Ba2InNbO6 (Fm-3m); DFT (r2SCAN); shear modulus: 87 GPa; tensile modulus: 221 GPa
Bi8Zn16NbV7O48 (P1); DFT (r2SCAN); shear modulus: 33 GPa; tensile modulus: 86 GPa